{"compound": "antiperovskite Lu3InN", "space_group": "No. 221", "method": "optB88-vdW", "energy of formation [eV/atom]": -1.10}